{"compound": "Cs2NaGaP2", "space_group": "Ibam", "method": "r²SCAN+rVV10", "effective mass of holes in the a direction [m0]": 0.85, "c-axis hole mass mh,c [m0]": 1.7, "hole effective mass along the b axis [m0]": 5.0}
{"compound": "HgAsS2Br", "space_group": "#11", "method": "r²SCAN+rVV10", "hole effective mass along the b axis [m0]": 0.10, "hole effective mass at 18° from [101] [m0]": 4.0, "[10−1] hole mass [m0]": 12}
{"compound": "Li3Fe(BO3)2", "space_group": "#2", "method": "r²SCAN+U", "hole effective mass at 9° from [1−10] [m0]": 7.7, "hole effective mass at 24° from [11−1] [m0]": 30}
{"compound": "ordered Hf0.875Zr0.125O2", "space_group": "#2", "method": "r²SCAN", "hole eff. mass (44° from bc-plane normal) [m0]": 1.5, "hole effective mass at 42° from the normal to the ab plane [m0]": 2.3, "effective hole mass at 44 degrees from the direction perpendicular to the a–c plane [m0]": 16}
{"compound": "δ-ZnAu2(CN)4", "space_group": "C2/c", "method": "r²SCAN", "effective mass of holes in the a direction [m0]": 0.54, "hole effective mass along the b axis [m0]": 3.8}
{"compound": "SrCaSn", "space_group": "#189", "method": "r²SCAN", "basal-plane hole effective mass [m0]": 1.9, "c-axis hole mass mh,c [m0]": 0.042}
{"compound": "Pb2GdTaO6", "space_group": "#12", "method": "r²SCAN", "hole effective mass along the b axis [m0]": 0.85, "hole effective mass mh* at 8° from [001] [m0]": 0.92, "hole eff. mass (8° from bc-plane normal) [m0]": 1.0}
{"compound": "Ag2TaV2Se6", "space_group": "C2/m", "method": "r²SCAN", "hole effective mass along the b axis [m0]": 1.8, "hole effective mass at 13° from [10−1] [m0]": 1.8, "hole effective mass at 11° from [101] [m0]": 2.1}
{"compound": "trirutile-type lithium hexafluoromolybdate(IV)", "method": "r²SCAN+U", "basal-plane hole effective mass [m0]": 13, "c-axis hole mass mh,c [m0]": 7.4}
{"compound": "hexahydroborite (Ca[B(OH)4]2·2H2O)", "method": "r²SCAN+rVV10", "hole effective mass mh* at 3° from [001] [m0]": 2.2, "hole effective mass along the b axis [m0]": 6.2, "hole eff. mass (3° from bc-plane normal) [m0]": 19}
{"compound": "SrPdO2", "space_group": "#63", "method": "r²SCAN", "c-axis hole mass mh,c [m0]": 0.42}
{"compound": "KSrVO4 (potassium strontium vanadate)", "space_group": "#19", "method": "r²SCAN", "c-axis hole mass mh,c [m0]": 2.0, "effective mass of holes in the a direction [m0]": 2.4, "hole effective mass along the b axis [m0]": 13}